Simulation summary

gaseous GeF2Br⁺, cation of: bromodifluorogermyl radical by ωB97M-V//ωB97X-D3(BJ) => spin multiplicity of the ground state 1
gaseous NiCl2(tmeda), tmeda: tetramethylethylenediamine by ωB97M-V//PBE0-D3(BJ) => ground-state spin multiplicity 3
gaseous Al(iBu)2⁻, anion of: diisobutylaluminium by ωB97M-V//ωB97X-D3(BJ) => spin multiplicity of the ground state 1
gaseous OsI4⁻, anion of: osmium tetraiodide by ωB97M-V//ωB97X-D3(BJ) => spin multiplicity of the ground state 4
gaseous W(CO)5(NCMe), NCMe: acetonitrile by ωB97M-V//PBE0-D3(BJ) => ground-state spin multiplicity 1
gaseous Hf(NEtMe)2, name: bis(ethylmethylamido)hafnium by ωB97M-V//ωB97X-D3(BJ) => spin multiplicity of the ground state 1
gaseous BCl(OMe)⁻, anion of: chloro(methoxo)boron by ωB97M-V//ωB97X-D3(BJ) => spin multiplicity of the ground state 1
gaseous RuBr4⁺, cation of: ruthenium tetrabromide by ωB97M-V//ωB97X-D3(BJ) => spin multiplicity of the ground state 2
gaseous Ru(NMe2)2⁻, anion of: bis(dimethylamido)ruthenium by ωB97M-V//ωB97X-D3(BJ) (remark: a ground state's spin is unsure) => spin multiplicity of the ground state 4
gaseous PdCp(OH)⁻, anion of: (cyclopentadienyl)(hydroxo)palladium by ωB97M-V//ωB97X-D3(BJ) => spin multiplicity of the ground state 2
gaseous Co(NMe2)2⁺, cation of: bis(dimethylamido)cobalt by ωB97M-V//ωB97X-D3(BJ) (remark: a ground state's spin is unsure) => spin multiplicity of the ground state 5
gaseous CoMe(CO)2⁺, cation of: dicarbonyl(methyl)cobalt by ωB97M-V//ωB97X-D3(BJ) (remark: a ground state's spin is unsure) => spin multiplicity of the ground state 2